{"formula": "ThGe2", "sg": "Cmmm", "xc": "PBEsol", "phonon-limited resistivity along the most conductive direction at 300 K [uOhm cm]": 28.20, "ratio of the resistivity along the least conductive direction to that along the most conductive": 2.66, "phonon contribution to the electrical resistivity at 77 K (Ziman formula) [uOhm cm]": 7.99, "phonon-limited TCR at 300 K [% per K]": 0.348, "Drude transport lifetime τtr at T = 300 K [fs]": 10.4, "PBEsol plasma energy [eV]": 3.40}
{"formula": "Li2PdH2", "sg": "I4/mmm, tetragonal", "xc": "r2SCAN", "phonon-limited resistivity along the most conductive direction at 300 K [uOhm cm]": 7.41, "ratio of the resistivity along the least conductive direction to that along the most conductive": 18.28, "ρph(77 K) from Ziman's formula with r2SCAN [uOhm cm]": 0.79, "r2SCAN relative temperature coefficient of the electron-phonon resistivity, d(ln ρ)/dT, at 300 K [% per K]": 0.56, "r2SCAN Drude scattering time τ at 300 K [fs]": 42.8, "unscreened plasma frequency ωp from the r²SCAN functional [eV]": 3.25}